Computed values

Au3Cu2Ge (Cmmm), constrained to the Cu2Au3Sn lattice by DFT (LDA) → DOS within ~0.2 eV of EF 0.320 states/eV per atom
TiSn2O6 (P-31m) by MACE-MPA-0 (machine-learned potential) → compression modulus 171 GPa
CTe2 (carbon ditelluride) (Cmce) by rVV10 → calculated energy band gap 0.29 eV
BeCd3Te4 (I-42m), +1.12% shear strain between [100] and [001] by DFT (PBEsol) → strain energy per atom 0.297 meV/atom, shear stress σs 0.279 GPa
TaNiSi2 (Cmcm) by hybrid DFT (HSE06) → atomic volume 13.5 A^3/atom
CoMoNb (Cm), ordered Cm structure by hybrid DFT (HSE06) → calculated energy band gap 0.00 eV
AlGeTe3 (P-31m) by AK13 (remark: doubtful) → harmonic mean of the directional hole effective masses 0.405 mₑ
Ag (elemental silver) (Im-3m), under uniaxial strain of +2.4% in the [001] direction by DFT (PBEsol) (remark: doubtful) → strain energy per atom -3.491 meV/atom
SiO2 (silicon dioxide) (I4_1/amd) by hybrid DFT (HSE06) → density ρ 3.912 g/cc, ⟨dNN⟩ 1.753 Å, unit-cell parameter a 3.484 Å, c lattice constant 8.403 Å, shortest interatomic distance involving Si 1.753 Å; vs experimental value: SiO2 (hexagonal): density = 2.65 g/cm³ (298 K)
ordered Hf1.5Zr0.5CS (P-3m1) by vdW-DF-cx → DOS within ~0.4 eV of EF 0.206 states/eV per atom
Ga4AlN2As3 (R3m), at 15 GPa by MS-B86bl → DOS within ~0.2 eV of EF 0.082 states/eV per atom
Bi2LiO6Os (R3) by SevenNet-0 (machine-learned potential) → formation energy per atom -1.30 eV per atom
BiGeNaTe3 (P3m1), uniaxial [0001] strain of +2%, laterally clamped by DFT (PBEsol) → harmonic mean of the directional hole effective masses 0.407 mₑ, strain energy per atom 1.579 meV/atom, uniaxial stress (+ tensile, − compressive) 0.948 GPa
HfAu4Zn (F-43m) by hybrid DFT (HSE06) → DOS within ~0.2 eV of EF 0.244 states/eV per atom
MoRu2Co (Pmm2) by hybrid DFT (HSE06) → formation energy per atom 0.21 eV per atom
ordered In0.25Ga0.5Al0.25Sb (I-4) by N12-SX → effective mass of electrons 0.05 mₑ
AlNb2Mo (P4/mmm) by DFT (PBEsol) → compression modulus 183 GPa
CsTlRuBr6 (P4/nmm) by PBEsol+DMFT → maximum dynamically screened moment of a d shell in the paramagnetic state 1.738 μ_B, largest instantaneous d-shell magnetic moment 2.135 μ_B
In3Ga5P7Sb (Pm) by LAK (remark: doubtful: the gap is so narrow that the bands may be inverted) → effective mass of electrons 0.13 mₑ
Mg2GeO4 (magnesium orthogermanate) (Imma) by DFT (PBEsol) → effective mass of electrons 0.35 mₑ
As2BrClH4Hg2 (Pmm2) by MACE-MPA-0+D3(BJ) (machine-learned potential) (remark: without LO-TO splitting) → highest optical phonon frequency at Γ 2122 cm⁻¹
AgBaBr6 (R-3m) by PET-MAD-S 1.6 (machine-learned potential) → atomic volume 31.6 A^3/atom
CrMoN7Ti5 (R3m), constrained to the CrTi5HfN7 lattice by DFT (PBEsol) → total magnetic moment per atom 0.15 μ_B/atom
Au2ZnSiS4 (Pc) by SCAN → harmonic mean of the directional hole effective masses 0.830 mₑ